* Cu2SnIn [P-3m1], P-3m1 ordering, 25% unlike pairs: PBEsol formation energy -0.02 eV per atom
* AlZnSr6 [Cmmm]: BEEF-vdW formation energy -0.09 eV per atom
* GeSi4C7 [Amm2]: rev-vdW-DF2 formation energy 0.97 eV per atom
* ScB4N5 [Imm2]: PET-MAD-S 1.6 (machine-learned potential) formation energy -1.10 eV per atom
* cobalt disilicide [P6/mmm]: PET-OMat-S (machine-learned potential) formation energy 0.31 eV per atom [experiment: CoSi2 (Fm-3m): formation enthalpy -102.9 kJ/mol]
* CdAg2GeO3Se [Cm]: r2SCAN formation energy -0.85 eV per atom
* CaSrBa2Te4 [P2/m]: N12 formation energy -1.55 eV per atom
* CsNbS2 [P-6m2]: PET-OMat-S (machine-learned potential) formation energy -1.04 eV per atom
* Al3Ga5Se7S [P3m1]: rev-vdW-DF2 formation energy -0.65 eV per atom
* zinc diarsenide [P-3m1]: PBEsol formation energy 0.09 eV per atom [experiment: ZnAs2 (P21/c): formation enthalpy -7.6 kcal/mol (298 K)]
* SnHgCu2SSe3 [Amm2]: vdW-DF2 formation energy -0.24 eV per atom
* In5GaN3Sb3 [Pmm2]: PBEsol formation energy 0.11 eV per atom